Within r2SCAN meta-GGA, PbSiGe2 (#25) (same cell size and shape as SnSiGe2) is found to have a bulk modulus B_0 of 71 GPa.

TiGaPt10P2 (I4/mmm) was studied in PET-MAD-S 1.6 (machine-learned potential), where its bulk modulus B_0 equals 200 GPa.

Within r2SCAN meta-GGA, Y2HfIr3 (#123) is found to have a bulk modulus B_0 of 160 GPa.

Within DFT (PBEsol), Ti2Co3Si (#194) is found to have a bulk modulus B_0 of 222 GPa.

Sc2CoGa (P4/mmm) was studied in DFT (PBEsol), where its bulk modulus B_0 equals 101 GPa.

Within PET-OMAD-S (machine-learned potential), La3Hg2Sn4 (#12) is found to have a bulk modulus B_0 of 54 GPa.

Within BEEF-vdW, SrI2 (#166) is found to have a bulk modulus B_0 of 9 GPa.

Within PET-OMat-S+D3(BJ) (machine-learned potential), Rb2LaSbTe3S (Pm) is found to have a bulk modulus B_0 of 26 GPa.

RhCu3Al6 (#156) was studied in PET-OMat-S (machine-learned potential), where its bulk modulus B_0 equals 111 GPa.

MnCo2Ni9 (P4/mmm) was studied in MEAM (force field), where its bulk modulus B_0 equals 189 GPa.

Within optPBE-vdW, SC16 GaAs is found to have a bulk modulus B_0 of 55 GPa. In the lab, GaAs (phase not stated) shows a bulk modulus of 75.5 GPa (298 K, cubic, from single-crystal elastic constants).

Within PET-OMat-S (machine-learned potential), W2Cu5Pt7Pd2 (#121) is found to have a bulk modulus B_0 of 214 GPa.

Within DFT (PBEsol), SrMgZnSi2 (#131) is found to have a bulk modulus B_0 of 61 GPa.

Co3Pt4Cu5 (#156) was studied in EAM (force field), where its bulk modulus B_0 equals 163 GPa.

Ti6RhPd (Pm-3) (on the lattice of V6RhPd) was studied in r2SCAN meta-GGA, where its bulk modulus B_0 equals 274 GPa.

Ba4CoAu (#12) was studied in DFT (PBEsol), where its bulk modulus B_0 equals 14 GPa.

Within PET-OMat-S (machine-learned potential), Mn3FeNi4 (#123) is found to have a bulk modulus B_0 of 145 GPa.

Sc4Ag2HgAl (#166) (same cell size and shape as Sc4Ag2ZnAl) was studied in r2SCAN meta-GGA, where its bulk modulus B_0 equals 101 GPa.

Within PET-OMat-S (machine-learned potential), La5Bi4Sb (#71) is found to have a bulk modulus B_0 of 47 GPa.

Cs3NbO8 (#121) (same cell size and shape as Rb3NbO8) was studied in HSE06 hybrid DFT, where its bulk modulus B_0 equals 52 GPa.

SrZnO2 (P4/mmm) was studied in optB88-vdW, where its bulk modulus B_0 equals 104 GPa.

Within DFT (PBEsol), Mg5PdIn (#123) is found to have a bulk modulus B_0 of 53 GPa.

TiPt7 (#139) was studied in EAM (force field), where its bulk modulus B_0 equals 249 GPa.

Within HSE06 hybrid DFT, Rh2AuGe (#225) (same cell size and shape as Rh2CuGe) is found to have a bulk modulus B_0 of 387 GPa.